Computed values

r²SCAN run on CoZrSi (100) (P4/nmm), 16.7 Å thin film finished: WF = 3.90 eV
HSE run on Ga₃Nb₂Hf (P2/m) finished: volume per atom = 16.9 Å³ per atom
GGA-PBEsol run on RhFrF₆ (R3̄), Cl_F defect, substituted fraction x = 1/18 (remark: doubtful: the cell isn't fully relaxed) finished: density of states within about 0.4 eV of the Fermi energy = 0.538 states/eV per atom, DOS spin polarization near EF = -87.69 %, total spin magnetic moment of the cell = 6 Bohr magnetons, largest atomic spin magnetic moment = 1.032 Bohr magnetons
MS-PBEl run on Y₂CaO₂ (101) (I4/mmm), 11.3 Å thin film (remark: doubtful: it includes the strain energy of another functional's geometry) finished: γ_surf = 0.69 J/m2
HSE run on CuLuO₂ (112̄0) (R3̄m), 5.1 Å thin film finished: avg. NN distance rNN = 1.898 Å, film thickness measured between the outermost atomic centers = 3.253 Å, smallest interatomic separation = 1.811 Å
rVV10 run on PuNTe (P4/nmm), neutral V_Pu defect, vs. pure elements, 24 atoms/cell finished: ΔEf = 7.40 eV
HSE run on AuAl8 (I4/mmm), (110) surface, 12.0 Å film (remark: doubtful) finished: density of states within about 0.2 eV of the Fermi energy = 0.327 states/eV per atom
rVV10 run on WNbS₃Se (P3m1), P_Se defect (site 1 of 2), doped with 25% phosphorus finished: density of states within about 0.4 eV of the Fermi energy = 0.498 states/eV per atom